## zirconium disulphide, 2D form, two layers, turned 180°, S over S
HSEsol results
calculated min. direct gap: 2.463 eV

## SnS2, sheet, two layers, turned 180°, S over S
r2SCAN results
calculated min. direct gap: 2.039 eV